DFT results

formula, space group, system, functional, remark, formation energy E_f [eV]
orthorhombic InGeI₃, "Cmcm, #63", "neutral vacancy on the In sublattice, 30-atom supercell, elemental reference states", r2SCAN meta-GGA, -, 1.2
hexagonal Sc₃PtGa₅, "P6̄2m, #189", "neutral Pt-on-Sc antisite, 27-atom supercell, elemental reference states", r2SCAN+SOC, doubtful: it includes the strain energy of another functional's geometry, 2.3